[DFT-HSE06] Si, Be_Si, charge -1, spin 1/2, about Cs symmetry, nucleus: Si with 4 Si at 2.36 to 2.37 Å, 3.91 Å from the atom with the most spin (remark: probably depends on the cell's size; the isotropic part lacks core polarization): ²⁹Si A-tensor principal component of least magnitude = -2.41 MHz, ²⁹Si hyperfine parameter A_2 (principal values ordered by magnitude) = -2.57 MHz, largest-magnitude principal component of A(²⁹Si) = -14.5 MHz
[rev-vdW-DF2] CH2CHCH2 adsorbed on the Si-terminated NiSi2(111) surface precovered with 2.6 Si atoms/nm², 1.15 nm² cell: d(C_ads–Si_surf), shortest = 1.93 Å, d_max(C-H) within the adsorbate = 1.11 Å, r_max(C–C), adsorbate-internal bonds = 1.57 Å
[DD-PBE0 on HSE06 geometries] monoclinic HfO2 (P21/c), N_O-Y_Hf associate, charge +3, spin 1/2, on the O site with 3 Hf at a mean 2.08 Å, about C1 symmetry, nucleus: Hf with 7 O at 2.03 to 2.31 Å, 3.08 Å from the atom with the most spin (remark: the isotropic part lacks core polarization): ¹⁷⁷Hf Fermi contact hyperfine interaction = 21.6 MHz, dipolar ¹⁷⁷Hf hyperfine coupling constant T (A∥ = a_iso + 2T) = 2.00 MHz
[DFT-PBEsol] hydroxylated (101) face of α-cristobalite SiO2 with 4.9 OH nm⁻² present as single silanols, band of the O-H stretch of OH bonded to Si (one mode per cell) at the reacting site before the step Hf-O-H* + TiCl4 → Hf-O-TiCl3* + HCl (earlier: HfCl4 binds at O-H and loses Cl as HCl, then H2O replaces the grafted group's Cl with OH, releasing HCl (three times)), 1.6 nm² cell (remark: such values missed their lab check in r2SCAN+rVV10): harmonic vibrational frequency = 3670 cm-1